Computed values

* Al3BN2P2 (P-4m2, no. 115): HISS (remark: doubtful) reciprocal of the direction-averaged inverse hole effective mass 0.426 m₀
* SbGa3Se4Te2 (Cm, no. 8): DFT-PBEsol (remark: doubtful) reciprocal of the direction-averaged inverse hole effective mass 0.572 m₀
* AlHgAsSe (R3m, no. 160): MVS reciprocal of the direction-averaged inverse hole effective mass 0.295 m₀
* ordered In0.6Al0.4P0.2As0.8 (R3m, no. 160): DFT-PBEsol reciprocal of the direction-averaged inverse hole effective mass 0.100 m₀
* InSbS4 (P2/m, no. 10): optPBE-vdW (remark: doubtful: the gap is so narrow that the bands may be inverted) reciprocal of the direction-averaged inverse hole effective mass 0.848 m₀
* SnKBrI2 (P21/m, no. 11): rVV10 reciprocal of the direction-averaged inverse hole effective mass 1.056 m₀, Voigt–Reuss–Hill shear modulus 7.05 GPa, polycrystalline Young's modulus (Hill) 18.07 GPa, Poisson's ratio from the Hill-averaged bulk and shear moduli 0.282
* ZnPtNbLi (F-43m, no. 216): rSCAN reciprocal of the direction-averaged inverse hole effective mass 0.235 m₀
* ZnHg2PbS4 (R3m, no. 160): PBEsol+D3(BJ) reciprocal of the direction-averaged inverse hole effective mass 0.424 m₀
* ordered Zr0.5Ti0.5PtSi (P-4m2, no. 115): DFT (LDA) reciprocal of the direction-averaged inverse hole effective mass 0.609 m₀
* TiZrHfS6 (Cm, no. 8): rev-vdW-DF2 reciprocal of the direction-averaged inverse hole effective mass 0.694 m₀
* NiLiBr4 (I-4, no. 82): SCAN+rVV10 (remark: not the ground state; doubtful: it relaxed to a cell whose proportions differ from the given one's by over 8%) reciprocal of the direction-averaged inverse hole effective mass 1.038 m₀, highest spin moment of any atom 1.683 μ_B
* ordered Ga0.4Al0.6P0.4As0.6 (R3m, no. 160): DFT-PBEsol reciprocal of the direction-averaged inverse hole effective mass 0.207 m₀, Voigt–Reuss–Hill shear modulus 43.73 GPa, polycrystalline Young's modulus (Hill) 110.2 GPa, elastic stiffness coefficient c11 142.9 GPa, elastic stiffness coefficient c12 47.35 GPa